Simulation summary

Ba2IrPtGe (barium iridium platinum germanide) (P4/nmm, #129), neutral Va_{Ir} defect, 30-atom cell, chemical potentials of the pure elements by DFT (PBEsol) -> formation energy E_f 1.27 eV
MgY2Ni intermetallic (P4/mmm, #123), neutral Mg_{Ni} defect, 32-atom cell, chemical potentials of the pure elements by PET-OMat-S (machine-learned potential) -> formation energy E_f 0.97 eV
Mg4Pd3 intermetallic (R-3, #148), neutral H_{i} defect, 28-atom cell, Pd-rich growth conditions by PET-OMAD-S (machine-learned potential) -> formation energy E_f -0.05 eV
SrMg2PtIn (I4mm), neutral In-on-Pt antisite, 25-atom cell, from the pure elements by vdW-DF2 (remark: doubtful: it includes the strain energy of another functional's geometry) -> formation energy E_f 2.38 eV
Sc3Te4 (scandium telluride) (Cmmm, #65), neutral Te_{Sc} defect (site 2 of 2), 28-atom cell, Sc-rich growth conditions by MACE-MPA-0 (machine-learned potential) -> formation energy E_f 5.12 eV
BaSn2Ge2 (barium tin germanide) (I4/mmm, #139), neutral Ge_{Sn} defect, 25-atom cell, chemical potentials of the pure elements by r²SCAN+SOC (remark: doubtful: it includes the strain energy of another functional's geometry) -> formation energy E_f 0.20 eV
AlB2PAs2 (Imm2), neutral P-on-As antisite, 30-atom cell, from the pure elements by r²SCAN+rVV10 (remark: doubtful: it includes the strain energy of another functional's geometry) -> formation energy E_f -0.41 eV
Mg6InGa5 intermetallic (C2/m, #12), neutral Va_{Ga} defect (site 3 of 3), 24-atom cell, chemical potentials of the pure elements by DFT (PBEsol) -> formation energy E_f 0.86 eV
Pt9InSn2 (P4/mmm), neutral Sn vacancy, 24-atom cell, from the pure elements by rev-vdW-DF2 (remark: doubtful: it includes the strain energy of another functional's geometry) -> formation energy E_f 2.18 eV
Hg2Zn5Te7 (mercury zinc telluride) (I-4m2, #119), neutral Te_{Zn} defect (site 2 of 3), 28-atom cell, chemical potentials of the pure elements by hybrid DFT (HSE06) (remark: doubtful: it includes the strain energy of another functional's geometry) -> formation energy E_f 2.88 eV
Pt7Cu2 intermetallic (P-31m, #162), neutral Va_{Cu} defect, 27-atom cell, Pt-rich growth conditions by PET-MAD-S 1.6 (machine-learned potential) -> formation energy E_f 0.68 eV
HfZrSSe3 (P-3m1), neutral Zr-on-Hf antisite, 48-atom cell, from the pure elements by r²SCAN+rVV10+SOC (remark: doubtful: it includes the strain energy of another functional's geometry) -> formation energy E_f -0.07 eV
NbRhNi4 (F-43m), neutral Nb vacancy, 24-atom cell, from the pure elements by SevenNet-l3i5 (machine-learned potential) -> formation energy E_f 3.64 eV
ZrAuCu4 intermetallic (F-43m, #216), neutral Au_{Cu} defect, 24-atom cell, chemical potentials of the pure elements by AM05 (remark: doubtful: it includes the strain energy of another functional's geometry) -> formation energy E_f 0.08 eV
Mo7Ag (C2/m), neutral Mo vacancy (site 2 of 4), 32-atom cell, Ag-rich by hybrid DFT (HSE06) (remark: doubtful: it includes the strain energy of another functional's geometry) -> formation energy E_f 3.02 eV
Pb8S5SeTe2 (P2/m, #10), neutral Pb_{S} defect (site 3 of 3), 32-atom cell, chemical potentials of the pure elements by PET-OMAD-S (machine-learned potential) -> formation energy E_f 2.35 eV